DFT results

A (010)-oriented film of TaWSi (t_film ≈ 9 Å, surface ∥ parent {100}_tet, Nb replacing the outermost Ta) was studied in DFT-PBEsol, where its average DOS within approximately ±0.2 eV of the Fermi level equals 0.895 states/eV per atom.